DFT results

Within r2SCAN, Al on Nb's site in NbB2 (P6/mmm) (remark: not checked against measurements; the ideal crystal is unstable in this method) is found to have a dissolution energy of Al with elemental bulk Al and Nb as reference states of 2.32 eV.
Within PBEsol on rescaled r2SCAN geometries, one I atom captured by the N monovacancy in TaN (P6̄m2) (I coordinated by 6 Ta and 8 N, vacancy formation energy included, I from HI releasing H₂, removed N referenced to elemental N) (remark: not checked against measurements; the small cell strains the trapped impurity, raising its energy) is found to have an energy of solution ΔE_sol (ZPE not included) of 12.16 eV and an E_sol incl. r2SCAN ZPE of 12.20 eV.
A substitutional yttrium impurity in W (Pm3̄n) (most favorable crystallographically distinct site) was studied in RPBE on r2SCAN geometries (remark: not checked against measurements), where its solution energy of Y relative to bulk Y equals 2.40 eV.
Within r2SCAN, a molybdenum interstitial defect in AlTa₂C (P6₃/mmc) (remark: not checked against measurements) is found to have a solution energy of Mo relative to bulk Mo of 2.72 eV.
Within PBEsol on r2SCAN geometries, vanadium on the cobalt site in CoSi₂ (Fm3̄m) (remark: not checked against measurements) is found to have a dissolution energy of V with elemental bulk V and Co as reference states of 2.46 eV.
Within PBEsol on rescaled r2SCAN geometries, one N atom captured by the Al monovacancy in Al₃Ni₂ (P3̄m1) (most stable inequivalent Al site, 4 Al neighbours around N, a single Ni moved off its own site onto an Al site, including the vacancy formation energy, gaseous N₂ as N source, Al removed to elemental Al) (remark: not checked against measurements) is found to have an energy of solution ΔE_sol (ZPE not included) of 2.69 eV and an E_sol incl. r2SCAN ZPE of 2.70 eV.
Within r2SCAN, iridium on the titanium site in TiSi₂ (Fddd) (chemical-potential range limited by precipitation of the pure elements or by vacancies forming spontaneously, without other compounds as competing phases) (remark: not checked against measurements) is found to have a solution energy of Ir under Ti-rich conditions, relative to bulk Ir of 0.72 eV and a solution energy of Ir under Si-rich conditions, relative to bulk Ir of -0.87 eV.
Within RPBE on r2SCAN geometries, palladium on the titanium site in Ti₂N (P4₂/mnm) (remark: not checked against measurements) is found to have a dissolution energy of Pd with elemental bulk Pd and Ti as reference states of 2.62 eV.
an extra Rh atom in H-free amorphous silicon oxycarbide with 9% C (q = +2, EF = Eg/2 above the VBM, average of the lowest-energy sites of all cells) was studied in r2SCAN (remark: not checked against measurements; the glass is a bond-switching model), where its solution energy relative to bulk Rh equals 5.66 eV and its E_sol (ref. free Rh atom) equals 0.25 eV.
an additional rhodium atom in the amorphous LaAlO₃ matrix (charge state 0, averaged over the lowest-energy site in each cell) was studied in r2SCAN (remark: not checked against measurements; a learned potential made the glass), where its solution energy relative to bulk Rh equals 2.59 eV and its E_sol (ref. free Rh atom) equals -2.82 eV.
Within HSE06 on r2SCAN geometries, an additional ruthenium atom in the amorphous TeO₂ matrix (q = -1, EF = Eg/2 above the VBM, average of the lowest-energy sites of all cells) (remark: not checked against measurements; a learned potential made the glass) is found to have an E_sol (ref. free Ru atom) of -3.53 eV.
Within r2SCAN, an additional niobium atom in the amorphous Si₃N₄ matrix (q = +4, EF = Eg/2 above the VBM, average of the lowest-energy sites of all cells) (remark: not checked against measurements; a learned potential made the glass; the guest binds to a flaw of the glass in some cells) is found to have a solution energy relative to bulk Nb of 5.05 eV and an E_sol (ref. free Nb atom) of -1.37 eV.
an additional ruthenium atom in the amorphous Y₂O₃ matrix (q = +4, EF = Eg/2 above the VBM, average of the lowest-energy sites of all cells) was studied in r2SCAN+rVV10 on r2SCAN geometries (remark: not checked against measurements; a learned potential made the glass; the glass settled further in some cells), where its solution energy relative to bulk Ru equals 4.08 eV and its E_sol (ref. free Ru atom) equals -2.59 eV.
an additional germanium atom in the amorphous ZrO₂ matrix (q = +4, EF = Eg/2 above the VBM, average of the lowest-energy sites of all cells) was studied in PBEsol on r2SCAN geometries (remark: not checked against measurements; a learned potential made the glass), where its solution energy relative to bulk Ge equals -0.35 eV and its E_sol (ref. free Ge atom) equals -4.50 eV.
Within r2SCAN, Ga on Ti's site in RuTi (Pm-3m) (remark: not checked against measurements) is found to have a dissolution energy of Ga with elemental bulk Ga and Ti as reference states of 0.24 eV.
Molybdenum on the silicon site in NiSi₂ (Fm3̄m) (chemical-potential range limited by precipitation of the pure elements or by vacancies forming spontaneously, without other compounds as competing phases) was studied in optB86b-vdW on r2SCAN geometries (remark: not checked against measurements), where its solution energy of Mo under Ni-rich conditions, relative to bulk Mo equals 0.68 eV and its solution energy of Mo under Si-rich conditions, relative to bulk Mo equals 1.17 eV.
Ir on N's site in Nb2N (P-31m) (the lowest of the inequivalent sites, rich limits set by the pure elements or spontaneous vacancies, ignoring other compounds) was studied in r2SCAN (remark: not checked against measurements), where its solution energy of Ir under Nb-rich conditions, relative to bulk Ir equals 3.52 eV and its solution energy of Ir under N-rich conditions, relative to bulk Ir equals 6.68 eV.
Within r2SCAN, ruthenium on the hafnium site in HfC (Fm3̄m) (chemical-potential range limited by precipitation of the pure elements or by vacancies forming spontaneously, without other compounds as competing phases) (remark: not checked against measurements) is found to have a solution energy of Ru under Hf-rich conditions, relative to bulk Ru of 3.52 eV and a solution energy of Ru under C-rich conditions, relative to bulk Ru of 2.07 eV.
Within rev-vdW-DF2 on r2SCAN+rVV10 geometries, one Ar atom in amorphous Y₂Si₂O₇ network (most stable site in a single supercell, center 2.44 Å from the nearest unperturbed host atom, shortest guest–host distance d(Ar–O) = 2.68 Å) (remark: not checked against measurements; a learned potential made the glass) is found to have a binding energy of the dissolved species in the host (free gas as zero, negative if bound) of 0.70 eV.
Within PBEsol on r2SCAN geometries, a substitutional molybdenum impurity in Au (Fm3̄m) (remark: not checked against measurements) is found to have a solution energy of Mo relative to bulk Mo of 1.22 eV.
Pt on Os's site in Os (P63/mmc) was studied in RPBE on r2SCAN geometries (remark: not checked against measurements), where its solution energy of Pt relative to bulk Pt equals 0.49 eV.
Within PBEsol on r2SCAN geometries, manganese on the palladium site in Pd₂Si (P6̄2m) (most favorable crystallographically distinct site) (remark: not checked against measurements) is found to have a dissolution energy of Mn with elemental bulk Mn and Pd as reference states of 1.15 eV.
Germanium on the boron site in TiB₂ (P6/mmm) (chemical-potential range limited by precipitation of the pure elements or by vacancies forming spontaneously, without other compounds as competing phases) was studied in r2SCAN (remark: not checked against measurements; may not be converged with the cell's size), where its solution energy of Ge under Ti-rich conditions, relative to bulk Ge equals 2.82 eV and its solution energy of Ge under B-rich conditions, relative to bulk Ge equals 4.50 eV.
Within r2SCAN, osmium on the ruthenium site in RuSi (Pm3̄m) (chemical-potential range limited by precipitation of the pure elements or by vacancies forming spontaneously, without other compounds as competing phases) (remark: not checked against measurements) is found to have a solution energy of Os under Ru-rich conditions, relative to bulk Os of -0.42 eV and a solution energy of Os under Si-rich conditions, relative to bulk Os of -0.69 eV.
A titanium interstitial defect in Ta₄N₃ (I4/mmm) (rock-salt (B1) derivative with ordered vacancies) was studied in PBEsol on r2SCAN geometries (remark: not checked against measurements), where its solution energy of Ti relative to bulk Ti equals 6.62 eV.
Within r2SCAN on r2SCAN+rVV10 geometries, one N2 molecule in amorphous InGaZnO4 (at one cell's lowest site, centred 2.06 Å from the nearest atom of the undisturbed glass, closest contact N to Zn 2.29 Å) (remark: not checked against measurements; a learned potential made the glass; bonds of the glass change) is found to have a binding energy of the dissolved species in the host (free gas as zero, negative if bound) of 1.88 eV.
An oxygen interstitial defect in TaTiN₂ (I4₁/amd) (most stable site, O next to 2 Ti and 2 Ta and 4 N, O taken from H2O with release of H2) was studied in r2SCAN (remark: not checked against measurements; the real crystal is probably full of vacancies, unlike this ideal one), where its energy of solution ΔE_sol (ZPE not included) equals 3.22 eV and its ZPE-corrected solution energy equals 3.04 eV.
Within optB86b-vdW on r2SCAN geometries, zirconium on the iridium site in IrO₂ (P4₂/mnm) (chemical-potential range limited by precipitation of the pure elements or by vacancies forming spontaneously, without other compounds as competing phases) (remark: not checked against measurements) is found to have a solution energy of Zr under Ir-rich conditions, relative to bulk Zr of -6.83 eV and a solution energy of Zr under O-rich conditions, relative to bulk Zr of -9.67 eV.
an additional zinc atom in the amorphous ZrSiO₄ matrix (q = +2, EF = Eg/2 above the VBM, average of the lowest-energy sites of all cells) was studied in DD-PBE0 on r2SCAN geometries (remark: not checked against measurements; a learned potential made the glass), where its E_sol (ref. free Zn atom) equals -2.57 eV.
Within PBEsol on r2SCAN geometries, interstitial Zn in Zr (P63/mmc) (remark: not checked against measurements) is found to have a solution energy of Zn relative to bulk Zn of 1.67 eV.
Within r2SCAN, calcium on the iridium site in IrSi (Pnma) (remark: not checked against measurements) is found to have a dissolution energy of Ca with elemental bulk Ca and Ir as reference states of 1.93 eV.
an additional lanthanum atom in the amorphous Si₄O₅N₂ matrix (q = +3, EF = Eg/2 above the VBM, average of the lowest-energy sites of all cells) was studied in r2SCAN+rVV10 on r2SCAN geometries (remark: not checked against measurements; a learned potential made the glass), where its solution energy relative to bulk La equals -0.31 eV and its E_sol (ref. free La atom) equals -4.52 eV.